With GGA-PBEsol, we obtain for Ga₂NP (space group Pm) ((100) biaxial strain, ε_∥ = +2%, ε_⊥ = 0) a strain energy per atom of 10.35 meV/atom and an avg. in-plane stress (+ = tension) of 5.217 GPa.
With Stillinger-Weber (force field), we obtain for ordered CdS₀.₅Se₀.₅ (space group R3m) ((0001) plane strained biaxially by -3%) a strain energy per atom of 19.41 meV/atom and an avg. in-plane stress (+ = tension) of -4.090 GPa.
Calculations on Heusler MnFe2Al (space group Fm-3m) (+1.6% uniaxial strain along [110]) with CHGNet 0.3.0 (machine-learned potential) (remark: not the ground state) yield a strain energy per atom of 1.026 meV/atom and an applied uniaxial stress (σ > 0 for tension) of 1.923 GPa.
With GGA-PBE, we obtain for Ba₆In₅N (space group R-3c) ((11-20) plane strained biaxially by -3.6%) a strain energy per atom of 13.85 meV/atom and an avg. in-plane stress (+ = tension) of -1.675 GPa.
Calculations on ordered In₀.₂₅Ga₀.₅Al₀.₂₅P (space group Cm) ((010) plane strained biaxially by +1%) with PET-MAD-S 1.6 (machine-learned potential) yield a strain energy per atom of 2.074 meV/atom and an avg. in-plane stress (+ = tension) of 1.541 GPa.
With PET-OMat-S+D3(BJ) (machine-learned potential), we obtain for PbBiO₂Cl (space group Cmcm) ((100) biaxial strain, ε_∥ = -3%, ε_⊥ = 0) a strain energy per atom of 15.28 meV/atom and an avg. in-plane stress (+ = tension) of -4.524 GPa.
With GGA-PBEsol, we obtain for Cd₂PtZn (space group P4/mmm) ((001) biaxial strain, ε_∥ = -3.6%, ε_⊥ = 0) (remark: doubtful) a strain energy per atom of 37.23 meV/atom.
With SCAN, we obtain for In₄AsN₃ (space group P-43m) (uniaxial strain ε = +0.75% along [111]) a strain energy per atom of 0.177 meV/atom and an applied uniaxial stress (σ > 0 for tension) of 0.852 GPa.
With PET-OMAD-S (machine-learned potential), we obtain for ordered W₀.₅Mo₀.₅N (space group Pmm2) (uniaxial strain ε = +0.75% along [100]) a strain energy per atom of 0.566 meV/atom and an applied uniaxial stress (σ > 0 for tension) of 2.385 GPa.
With PET-OMAD-S (machine-learned potential), we obtain for SnGe4Si (space group C2) (+1.8% shear strain between [100] and [010]) a strain energy per atom of 1.030 meV/atom and a shear stress σ_s of 0.850 GPa.
Calculations on ordered W₀.₇₅Mo₀.₂₅O₃ (space group Pmm2) (+3% [010] uniaxial strain, lateral dimensions fixed) with GGA-PBE (remark: doubtful: it includes the strain energy of another functional's geometry) yield a strain energy per atom of -2.035 meV/atom.
Calculations on BN (boron nitride) (space group Fmm2) ((010) plane strained biaxially by -1.2%) with GFN1-xTB (tight binding) yield a strain energy per atom of 9.275 meV/atom and an avg. in-plane stress (+ = tension) of -13.73 GPa.
Calculations on Cd₅ZnSSe₅ (space group Pm) (uniaxial strain ε = +2.4% along [010]) with Stillinger-Weber (force field) yield a strain energy per atom of 3.923 meV/atom and an applied uniaxial stress (σ > 0 for tension) of 1.988 GPa.
Calculations on Al2AsP (space group P-4m2) (+3% uniaxial strain along [001], other dimensions held) with PET-OMAD-S (machine-learned potential) yield a strain energy per atom of 6.599 meV/atom and an applied uniaxial stress (σ > 0 for tension) of 3.220 GPa.
With DFT-LDA, we obtain for Sc4InN5 (space group R-3m) (-0.5% uniaxial strain along [11-20]) a strain energy per atom of 0.378 meV/atom and an applied uniaxial stress (σ > 0 for tension) of -1.970 GPa.
With SevenNet-l3i5+D3(BJ) (machine-learned potential), we obtain for Ge₂CO₆ (space group C2) ((001) plane strained biaxially by -0.8%) a strain energy per atom of 0.506 meV/atom and an avg. in-plane stress (+ = tension) of -0.897 GPa.
With PET-OMat-S (machine-learned potential), we obtain for Pt2CoNi2Al5 (space group C2/m) (-1.6% uniaxial strain along [010]) a strain energy per atom of 1.290 meV/atom and an applied uniaxial stress (σ > 0 for tension) of -1.949 GPa.
With r2SCAN+SOC, we obtain for CuAu-I-type GaAs₀.₅Sb₀.₅ ((001) plane strained biaxially by +2.4%) a strain energy per atom of 8.982 meV/atom and an avg. in-plane stress (+ = tension) of 2.230 GPa.
With GGA-PBEsol, we obtain for Sc3Al2N5 (space group R-3m) (+2.4% biaxial strain in the (0001) plane) a strain energy per atom of 18.37 meV/atom and an avg. in-plane stress (+ = tension) of 12.00 GPa.
Calculations on cubic perovskite barium zirconium oxide ((001) biaxial strain, ε_∥ = +3%, ε_⊥ = 0) with GGA-PBE yield a strain energy per atom of 27.57 meV/atom and an avg. in-plane stress (+ = tension) of 9.227 GPa.
Calculations on AcN (space group P63mc) (-0.75% biaxial strain in the (0001) plane) with PET-OMat-S (machine-learned potential) yield a strain energy per atom of 0.675 meV/atom and an avg. in-plane stress (+ = tension) of -0.568 GPa.
With MACE-MPA-0 (machine-learned potential), we obtain for LaLuAl2O6 (space group I-42m) (+2% uniaxial strain along [110]) a strain energy per atom of 2.955 meV/atom and an applied uniaxial stress (σ > 0 for tension) of 4.383 GPa.
With CHGNet 0.3.0 (machine-learned potential), we obtain for wurtzite cadmium(II) sulfide (space group P6₃mc) (+6.75% shear, axes [0001] and [1-100]) a strain energy per atom of 2.851 meV/atom and a shear stress σ_s of 0.501 GPa.
With GGA-PBEsol, we obtain for ordered Cd₀.₁₂₅Zn₀.₈₇₅S₀.₇₅Te₀.₂₅ (space group P3m1) ((11-20) plane strained biaxially by +1%) a strain energy per atom of 1.444 meV/atom and an avg. in-plane stress (+ = tension) of 1.135 GPa.